{"compound": "AgHg2TlTe4", "space_group": "I-42m, #121", "method": "ωB97X", "computed band gap E_g [eV]": 3.49}
{"compound": "MnRuPtAl", "space_group": "F-43m", "method": "DFT (PBEsol)", "computed band gap E_g [eV]": 0.00}